Simulation summary

| Compound | Space group | Method | Result | experimental value |
|---|---|---|---|---|
| CsTlI2 | P4/mmm | r2SCAN+rVV10 | density ρ 5.93 g/cm^3; E_hull (compound itself excluded from the hull) 20 meV/atom; E_coh 2.75 eV/atom | - |
| strontium lead sulfide (SrPbS₂) | #166 | r2SCAN | density ρ 5.46 g/cm^3; E_hull (compound itself excluded from the hull) 24 meV/atom; E_coh 4.18 eV/atom | - |
| In3SbTe2 | I4/mmm | r2SCAN+rVV10 | density ρ 6.93 g/cm^3; E_hull (compound itself excluded from the hull) 51 meV/atom; E_coh 2.93 eV/atom; density of states at the Fermi level 0.29 per eV per atom | - |
| Sn₄In₃P₃S₄ | #1 | r2SCAN | density ρ 4.83 g/cm^3; E_hull (compound itself excluded from the hull) 47 meV/atom; E_coh 3.41 eV/atom | - |
| Al₃Ga₂SiSb₄ | #5 | r2SCAN | density ρ 4.40 g/cm^3; E_hull (compound itself excluded from the hull) 76 meV/atom; E_coh 3.26 eV/atom; density of states at the Fermi level 0.30 per eV per atom | - |
| gadolinium tantalum hydride (GdTa₃H₈) | #221 | r2SCAN | density ρ 11.53 g/cm^3; E_hull (compound itself excluded from the hull) 126 meV/atom; E_coh 4.09 eV/atom; density of states at the Fermi level 0.38 per eV per atom | - |
| Mg-Hg-In compound MgHgIn | #99 | r2SCAN | density ρ 8.28 g/cm^3; E_coh 1.64 eV/atom; density of states at the Fermi level 0.36 per eV per atom | - |
| Mo-Au compound MoAu₂ | #191 | r2SCAN | density ρ 15.83 g/cm^3; E_coh 3.82 eV/atom; density of states at the Fermi level 0.358 per eV per atom | - |
| 4H-SnS₂ | #186 | r2SCAN+rVV10 | density ρ 4.38 g/cm^3; E_hull (compound itself excluded from the hull) -86 meV/atom; E_coh 3.73 eV/atom | SnS2 (P-3m1): density 4.49 g/cm³, cohesive energy 3.49 eV per atom (heats of formation) |
| lithium uranium oxide (Li₂UO₄) | #12 | r2SCAN | density ρ 6.26 g/cm^3; E_hull (compound itself excluded from the hull) 31 meV/atom; E_coh 5.74 eV/atom | - |
| barium tantalum oxide (BaTa₂O₆) | #162 | r2SCAN | density ρ 7.02 g/cm^3; E_hull (compound itself excluded from the hull) 17 meV/atom; E_coh 7.15 eV/atom | BaTa2O6 (hexagonal, P6/mmm): density 7.65 g/cm³ (experimental density) |
| Li-Sn compound LiSn | #221 | r2SCAN+rVV10 | density ρ 5.28 g/cm^3; E_hull (compound itself excluded from the hull) 24 meV/atom; E_coh 2.87 eV/atom; density of states at the Fermi level 0.30 per eV per atom | - |
| GaOCl | Pca21 | r2SCAN+rVV10 | density ρ 3.44 g/cm^3; E_hull (compound itself excluded from the hull) 2 meV/atom; E_coh 4.20 eV/atom | - |
| Na₂SiO₃ | #36 | r2SCAN | density ρ 2.65 g/cm^3; E_hull (compound itself excluded from the hull) -46 meV/atom; E_coh 5.11 eV/atom | density 2.614 g/cm³ |
| Sr2YH7 | P3m1 | rev-vdW-DF2 | density ρ 3.50 g/cm^3 | - |
| lithium calcium palladium hydride (LiCa₂PdH₆) | #123 | r2SCAN | density ρ 3.32 g/cm^3; E_hull (compound itself excluded from the hull) 49 meV/atom; E_coh 2.92 eV/atom; density of states at the Fermi level 0.14 per eV per atom | - |
| UO₅Se | #11 | r2SCAN+rVV10 | density ρ 6.37 g/cm^3; E_hull (compound itself excluded from the hull) -28 meV/atom; E_coh 5.51 eV/atom | - |
| Ti3Ge2 | P4/mbm | r2SCAN | density ρ 5.99 g/cm^3; E_coh 5.05 eV/atom; density of states at the Fermi level 0.774 per eV per atom | - |
| potassium mercury selenide (K₂Hg₃Se) | #189 | r2SCAN | density ρ 7.09 g/cm^3; E_hull (compound itself excluded from the hull) 107 meV/atom; E_coh 1.48 eV/atom | - |
| CuInGeSe4 | I-4 | r2SCAN | density ρ 5.39 g/cm^3; E_hull (compound itself excluded from the hull) -2 meV/atom; E_coh 3.35 eV/atom | - |
| SrPF₇ | #14 | r2SCAN | density ρ 3.54 g/cm^3; E_hull (compound itself excluded from the hull) -22 meV/atom; E_coh 4.58 eV/atom | - |
| barium rhodium silicide (BaRhSi) | #129 | r2SCAN | density ρ 5.19 g/cm^3; E_coh 4.90 eV/atom | - |
| Zr-Pd compound Zr₃Pd | #123 | PBE | density ρ 7.58 g/cm^3; E_hull (compound itself excluded from the hull) 5 meV/atom; E_coh 5.94 eV/atom; density of states at the Fermi level 0.83 per eV per atom | - |
| SbTeI | #160 | r2SCAN+rVV10 | density ρ 5.65 g/cm^3; E_hull (compound itself excluded from the hull) -24 meV/atom; E_coh 2.51 eV/atom | SbTeI (orthorhombic): density 5.96 g/cm³ (X-ray density) |